| Compound | Symmetry | System | Functional | Remark | Charge-state transition level (2+/0) referenced to the VBM [eV] | Charge-state transition level (2+/0) under the CBM [eV] | Charge-state transition level (0/2-) referenced to the VBM [eV] | Charge-state transition level (0/2-) under the CBM [eV] |
|---|---|---|---|---|---|---|---|---|
| monoclinic MgCdTe2 | #8 | tellurium vacancy (VTe), position 2a, x/a = 0.31, y/b = 0, z/c = 0.44 | HSE06 | further charges may be stable | 1.32 | 1.07 | 2.06 | 0.33 |